Computed values

With PBEsol ΔSCF on r2SCAN+rVV10 geometries, we obtain for a Cl atom (in ClMoO2; bonded to Mo) of the adsorbed product of the step MoO2Cl2 → MoO2Cl* + Cl* on (111)-oriented bixbyite In2O3 with a bare surface (coverage = 0.56/nm2) (remark: not checked against measurements; the product may have lower forms) a Cl 2p3/2 core-level shift (CLS) from the line of Cl bound to Mo in gas-phase MoO2Cl2 of -1.41 eV.
Calculations on a Cl atom (in Cl2Hf; bonded to Hf) of the adsorbed product of the step O-H* + O-HfCl3* → (O)2HfCl2* + HCl (earlier: HfCl4 binds at O-H and loses Cl as HCl) on hydroxylated monoclinic HfO2(-111), with 2.3 terminal OH and 2.3 bridging OH per nm² (coverage 0.76 per nm²) with HSE06 ΔSCF on r2SCAN+rVV10 geometries (remark: not checked against measurements; the product may have lower forms) yield a Cl 2p3/2 core-level shift (CLS) from the line of Cl bound to Hf in gas-phase HfCl4 of -1.85 eV.
With r2SCAN ΔSCF on r2SCAN+rVV10 geometries, we obtain for a Cl atom (in ClOS; bonded to S) of reacted SOCl2 (split into ClOS (on Si) and Cl (on Si)) on Si(100)-(2×1) with two H atoms per dimer, one at each end (coverage = 0.85/nm2) (remark: not checked against measurements; other products may be lower; less sure, as electrons probably drifted into a level that the hole pulls down) a Cl 2p3/2 core-level shift (CLS) from the line of Cl bound to S in gas-phase SOCl2 of -1.98 eV and a final-state contribution to the Cl 2p3/2 core-level shift relative to Cl bonded to S in gas-phase SOCl2 of -1.53 eV.
Calculations on a Cl atom (bonded to Si, and to Ir of the surface) of intact adsorbed SiMe3Cl on bare Ir(111) slab (coverage = 0.98/nm2) with r2SCAN ΔSCF on r2SCAN+rVV10 geometries (remark: not checked against measurements; at best metastable, as a reacted form is lower) yield a core-level Cl 2p3/2 binding-energy shift (relative to Cl bonded to Si in gaseous SiMe3Cl, after adding the adsorbate-free surface's work function) of -0.50 eV, an initial-state part of the Cl 2p3/2 shift (relative to Cl bonded to Si in gaseous SiMe3Cl, after adding the adsorbate-free surface's work function) of 2.15 eV and a final-state (screening) part of the Cl 2p3/2 shift (relative to Cl bonded to Si in gaseous SiMe3Cl, after adding the adsorbate-free surface's work function) of -2.65 eV.
Calculations on a Cl atom (bonded to Ta; Cl-Ta 2.35 Å; one of 4 alike) of intact adsorbed TaCl5 on OH-terminated α-cristobalite SiO2(101) bearing 4.9 single Si–OH groups per square nanometer (coverage = 0.61/nm2) with HSE06 ΔSCF on r2SCAN+rVV10 geometries (remark: not checked against measurements) yield a Cl 2p3/2 core-level binding energy shift ΔEB referenced to Cl in the 2.27 Å Cl–Ta bond of the free TaCl5 molecule of -1.50 eV.
With PBEsol ΔSCF on r2SCAN+rVV10 geometries, we obtain for a Cl atom (bonded to Al, and to Ta of the surface; one of 2 alike) of intact adsorbed AlCl3 on clean cubic TaN(100) in a distorted geometry (coverage = 0.65/nm2) (remark: not checked against measurements; the thin slab distorts; the surface is metastable, as it has a lower form; the slab is probably too thin, so it may be 0.4 eV off) a BE(Cl 2p3/2) + Φ(adsorbate-free surface) − BE(Cl 2p3/2, Cl bonded to Al in AlCl3 gas) of -2.56 eV.
Calculations on a Cl atom (in Cl4Si2; bonded to Si; one of 2 alike) of reacted Si2Cl6 (split into Cl4Si2 (on O and Ru) and 2 × Cl (on Ru)) on Ru(0001)-(2×2) with 0.25 ML of O in hcp sites (coverage = 0.99/nm2) with r2SCAN ΔSCF on r2SCAN+rVV10 geometries (remark: not checked against measurements; other products may be lower) yield a BE(Cl 2p3/2) + Φ(adsorbate-free surface) − BE(Cl 2p3/2, Cl bonded to Si in Si2Cl6 gas) of -2.52 eV, an initial-state contribution to the Cl 2p3/2 core-level shift relative to Cl bonded to Si in gas-phase Si2Cl6, with the work function of the adsorbate-free surface added of -0.37 eV and a final-state contribution to the Cl 2p3/2 core-level shift relative to Cl bonded to Si in gas-phase Si2Cl6, with the work function of the adsorbate-free surface added of -2.15 eV.
Calculations on a Cl atom (bonded to Si, and to Ru of the surface; one of 4 alike) of intact adsorbed Si2Cl6 on pristine RuAl (110) facet (coverage = 1.00/nm2) with RPBE ΔSCF on r2SCAN+rVV10 geometries (remark: not checked against measurements; at best metastable, as a reacted form is lower) yield a BE(Cl 2p3/2) + Φ(adsorbate-free surface) − BE(Cl 2p3/2, Cl bonded to Si in Si2Cl6 gas) of -1.26 eV.
With PBEsol ΔSCF on r2SCAN+rVV10 geometries, we obtain for a Cl atom (bonded to 3 Mo of the surface) of reacted Si(nPr)Cl3 (split into C3H7Cl2Si (on O) and Cl (on Mo)) on Mo(110), with half a layer of O in threefold hollows (2×1) (coverage 0.89 per nm²) (remark: not checked against measurements; other products may be lower) a core-level Cl 2p3/2 binding-energy shift (relative to Cl bonded to Si in gaseous Si(nPr)Cl3, after adding the adsorbate-free surface's work function) of -1.77 eV.
With PBEsol ΔSCF on r2SCAN+rVV10 geometries, we obtain for a Cl atom (in ClHf; bonded to Hf) of the adsorbed product of the step O-H* + (O)2HfCl2* → (O)3HfCl* + HCl (earlier: HfCl4 binds at O-H and loses Cl as HCl, then the grafted group loses Cl as HCl to another O-H) on hydroxylated α-Al2O3(0001) surface with 15.3 bridging OH groups per nm² (coverage = 0.73/nm2) (remark: not checked against measurements; the product may have lower forms) a Cl 2p3/2 core-level shift (CLS) from the line of Cl bound to Hf in gas-phase HfCl4 of -3.14 eV.
With HSE06 ΔSCF on r2SCAN+rVV10 geometries, we obtain for a Cl atom (bonded to Zr of the surface) of reacted HCl (split into Cl (on Zr) and H (on O)) on bare monoclinic ZrO2(-111) (coverage 0.75 per nm²) (remark: not checked against measurements; other products may be lower) a Cl 2p3/2 core-level shift (CLS) from the line of Cl bound to H in gas-phase HCl of -4.13 eV.
With PBEsol ΔSCF on r2SCAN+rVV10 geometries, we obtain for a Cl atom (bonded to Si; accepting an H bond from N; Cl-Si 2.21 Å) of intact adsorbed SiHCl3 on amorphous Si3N4 slab terminated by NH2 (4.3 nm⁻²) and NH (4.3 nm⁻²) (coverage = 0.86/nm2) (remark: not checked against measurements; one small patch, and a learned potential made the glass; the surface is metastable, as it has a lower form) a Cl 2p3/2 core-level shift (CLS) from the line of Cl bound to Si in gas-phase SiHCl3 of -3.80 eV.
Calculations on a Cl atom (bonded to Si, and to Zn of the surface; accepting an H bond from O) of intact adsorbed SiCl4 on amorphous InGaZnO4 with 6.9 OH per nm² (coverage 0.86 per nm²) with PBEsol ΔSCF on r2SCAN+rVV10 geometries (remark: not checked against measurements; one small patch, and a learned potential made the glass; the surface is metastable, as it has a lower form; at best metastable, as a reacted form is lower) yield a Cl 2p3/2 core-level shift (CLS) from the line of Cl bound to Si in gas-phase SiCl4 of -3.20 eV.
With r2SCAN ΔSCF on r2SCAN+rVV10 geometries, we obtain for a Cl atom (bonded to Si; one of 2 alike) of intact adsorbed SiH2Cl2 on bare Cu(111) (coverage 1.14 per nm²) (remark: not checked against measurements) a BE(Cl 2p3/2) + Φ(adsorbate-free surface) − BE(Cl 2p3/2, Cl bonded to Si in SiH2Cl2 gas) of -2.36 eV, an initial-state contribution to the Cl 2p3/2 core-level shift relative to Cl bonded to Si in gas-phase SiH2Cl2, with the work function of the adsorbate-free surface added of 0.16 eV and a final-state contribution to the Cl 2p3/2 core-level shift relative to Cl bonded to Si in gas-phase SiH2Cl2, with the work function of the adsorbate-free surface added of -2.52 eV.
With RPBE ΔSCF on r2SCAN+rVV10 geometries, we obtain for a Cl atom (in Cl2MoO; bonded to Mo, and to W of the surface) of the adsorbed product of the step MoO2Cl2 → MoOCl2* + O* on bare W(110) slab (coverage = 0.88/nm2) (remark: not checked against measurements; the product may have lower forms) a BE(Cl 2p3/2) + Φ(adsorbate-free surface) − BE(Cl 2p3/2, Cl bonded to Mo in MoO2Cl2 gas) of -3.06 eV.
Calculations on a Cl atom (bonded to Zr; accepting an H bond from O; one of 4 alike) of intact adsorbed ZrCl4 on TiN(111) covered by 2/3 ML O + 1/3 ML OH, both on the N sites that continue the bulk lattice (coverage = 1.08/nm2) with r2SCAN ΔSCF on r2SCAN+rVV10 geometries (remark: not checked against measurements; an idealized termination) yield a BE(Cl 2p3/2) + Φ(adsorbate-free surface) − BE(Cl 2p3/2, Cl bonded to Zr in ZrCl4 gas) of -3.98 eV, an initial-state contribution to the Cl 2p3/2 core-level shift relative to Cl bonded to Zr in gas-phase ZrCl4, with the work function of the adsorbate-free surface added of -2.40 eV and a final-state contribution to the Cl 2p3/2 core-level shift relative to Cl bonded to Zr in gas-phase ZrCl4, with the work function of the adsorbate-free surface added of -1.58 eV.